## 4H-silicon carbide, Pd at the Si position, 4H structure, h site of the Si sublattice, defect charge +2, scattering by free carriers omitted, mean over directions
HSE06 (partly with r²SCAN force constants) + T-matrix and Boltzmann transport results
remark: the same calculation in r2SCAN missed its lab check on dopants that give free carriers; the defect's scattering is probably a little low; from a small supercell, whose images affect the defect strongly
lattice thermal conductivity at 300 K for a defect concentration of 1 × 10¹⁷ cm⁻³: 465 W/mK
κL at 300 K with 1 × 10¹⁸ defects/cm³: 428 W/mK
lattice heat conductivity for 1 × 10¹⁹ defects per cubic centimeter at 300 K: 331 W/mK
lattice thermal conductivity κL (300 K, 1e20 defects/cm³): 169 W/mK